DFT results

DFT-r2SCAN run on RuCo2NiSi8 in C2/m, +2% biaxial strain in the (100) plane finished: longest Co bond length in the first coordination shell = 2.368 angstrom, perpendicular strain ε⊥ along the (100) normal = -1.651 %
DFT-PBEsol run on Co3NiSi8 in Cmmm, under biaxial strain of -4.5% in the (001) plane finished: longest Co bond length in the first coordination shell = 2.298 angstrom, perpendicular strain ε⊥ along the (001) normal = 3.686 %
DFT-PBE run on RuCo4Si10 in C2/m, under uniaxial strain of +1.5% in the [010] direction finished: longest Co bond length in the first coordination shell = 2.400 angstrom, strain averaged over the two transverse directions = -0.511 %
DFT-PBE run on Fe3Co2Pd5 in C2/m, +1.6% biaxial strain in the (100) plane finished: longest Co bond length in the first coordination shell = 2.739 angstrom, perpendicular strain ε⊥ along the (100) normal = -1.165 %
DFT-PBEsol run on Co4B3 in C2/c, under an applied pressure of 10 GPa finished: longest Co bond length in the first coordination shell = 2.226 angstrom, volume strain εV = -3.205 %
DFT-PBE run on Fe2CoPt in Pmm2, under biaxial strain of +0.8% in the (001) plane finished: longest Co bond length in the first coordination shell = 2.949 angstrom
DFT-PBE run on CoNi3O4 in Cmmm, +2% uniaxial strain along [001] finished: longest Co bond length in the first coordination shell = 2.162 angstrom, strain averaged over the two transverse directions = -0.733 %
DFT-PBEsol run on CoCu2Al3 in Fmm2, at 2.5 GPa finished: longest Co bond length in the first coordination shell = 3.100 angstrom, volume strain εV = -2.425 %